DFT results

| crystal | symmetry | method | average volume per atom [Å3/atom] |
|---|---|---|---|
| triclinic Ba4SrPbCa2Se6S2 | P1 | PET-MAD-S 1.6 (machine-learned potential) | 31.3 |